r2SCAN+rVV10 with HSE06 band edges predicts that interstitial S (S_i) in orthorhombic WMoS4 in Amm2, #38 (in the growth limit that most favours this defect) (remark: further charges may be stable) has a midgap formation energy of 2.92 eV.
r2SCAN with HSE06 band edges gives interstitial O (O_i) in monoclinic BaAs2O6 in C2/c, #15 (in the growth limit that most favours this defect) a midgap formation energy of 3.10 eV.
r2SCAN with HSE06 band edges predicts that interstitial Na (Na_i) in monoclinic Na3BP2 in P21/c, #14 (in the growth limit that most favours this defect) (remark: further charges may be stable) has a midgap formation energy of 0.39 eV.
r2SCAN with HSE06 band edges gives an Er-on-Dy substitution (Er_Dy) in double perovskite Ba2DySbO6 (in the growth limit that most favours this defect) (remark: further charges may be stable) a midgap formation energy of 0.03 eV.
r2SCAN with HSE06 band edges predicts that S on Se's site in Zn8Se7S in F-43m (site 4a at 0 0 0, in the growth that favours it most) has a midgap formation energy of 0.07 eV.
r2SCAN with HSE06 band edges gives interstitial N (N_i) in monoclinic Sr5Ge2N6 in C2/c, #15 (chemical potential limit: equilibrium with host decomposition phases) (remark: further charges may be stable) a midgap formation energy of 2.05 eV.
r2SCAN with HSE06 band edges gives Ga on In's site in Ag2InGaO4 in P-3m1 (in equilibrium with the phases into which the crystal would decompose) (remark: Its formation energy is below zero at every Fermi level, so either the crystal takes up this defect in bulk, or a competing phase that would limit it isn't listed) a midgap formation energy of -0.41 eV.
r2SCAN with HSE06 band edges predicts that Mg vacancy in MgMoN2 in P63/mmc (in the growth that favours it most) has a midgap formation energy of -0.08 eV.